Computed values

formula & space group & theory & formation energy [eV per atom] \\
\hline
RhPt₅Al₄ & P4/mmm & hybrid DFT (HSE06) & -0.9 \\
NbZn₂Sn & P4/mmm & DFT (PBEsol) & 0.0 \\